| Formula | Symmetry | Case | observed | Theory | Remark | Surface energy [J/m²] |
|---|---|---|---|---|---|---|
| indium(III) antimonide-I(110) surface | - | 4.6 Å film | - | MS2 | doubtful: it includes the strain energy of another functional's geometry | 0.4 |
| KNi2Se2 | I4/mmm | (100) surface, 3.9 Å film | - | GGA-PBEsol | - | 0.4 |
| PdNiGeSi(010) surface | Pmc2$_1$ | 12.1 Å film | - | PET-OMat-S (machine-learned potential) | - | 1.3 |
| intermetallic IrCu$_5$(100) surface | C2/m | 18.8 Å film | - | PET-OMat-S (machine-learned potential) | - | 1.6 |
| intermetallic NiCuAl(110) surface | F$\bar{4}$3m | 5.9 Å film | - | PET-OMat-S (machine-learned potential) | - | 1.3 |
| NbAsP | C2/m | (100) surface, 7.9 Å film | - | PET-OMAD-S (machine-learned potential) | - | 2.2 |
| intermetallic W$_4$Re(0001) surface | R$\bar{3}$m | 9.1 Å film | - | MACE-MPA-0 (machine-learned potential) | - | 3.7 |
| Ta6Mo | C2/m | (001) surface, 21.7 Å film | - | PET-OMat-S (machine-learned potential) | - | 2.7 |
| hexagonal lithium antimonide(0001) surface | P6$_3$/mmc | 16.7 Å film | - | MACE-MPA-0+D3(BJ) (machine-learned potential) | - | 0.7 |
| intermetallic Hf$_4$AgCu(100) surface | C2/m | 17.0 Å film | - | GGA-PBEsol | - | 2.8 |
| chalcopyrite copper gallium disulfide(110) surface | I$\bar{4}$2d | 11.3 Å film | - | GGA-PBE | doubtful: it includes the strain energy of another functional's geometry | 0.4 |
| baddeleyite titania(001) surface | - | 4.9 Å film | TiO2 (rutile, P42/mnm): mean surface energy = 2.2 J/m² (surface enthalpy) | MACE-MPA-0 (machine-learned potential) | - | 0.4 |
| cobalt nickel silicide CoNi$_3$Si$_4$ | P2$_1$/m | (100) facet, 7.7 Å film | - | vdW-DF-cx | doubtful: it includes the strain energy of another functional's geometry | 2.3 |
| LiGaAsI(11$\bar{2}$0) surface | R3m | 8.3 Å film | - | PBE+D3 | doubtful: it includes the strain energy of another functional's geometry | 0.5 |
| NiAuSn8 | C222 | (010) surface, 11.4 Å film | - | DFT-LDA | - | 0.5 |
| L11 PtPd | R-3m | (11-20) surface, 5.5 Å film | - | GGA-PBE | doubtful: it includes the strain energy of another functional's geometry | 1.8 |